First-principles data

According to r2SCAN+rVV10, amorphous Al0.54Y0.32Sr0.14O1.187N0.162 (remark: a learned potential made the glass) has a harmonic specific heat at 100 K of 0.212 kJ/(kg K), a harmonic specific heat at 150 K of 0.329 kJ/(kg K), a harmonic specific heat at 200 K of 0.423 kJ/(kg K), a harmonic specific heat at 250 K of 0.495 kJ/(kg K), a harmonic specific heat at room temperature of 0.550 kJ/(kg K) and a harmonic specific heat at 400 K of 0.624 kJ/(kg K).
According to r²SCAN, amorphous (ZrO2)0.62(BaO)0.38 (remark: a learned potential made the glass) has a DC dielectric constant of 16.898.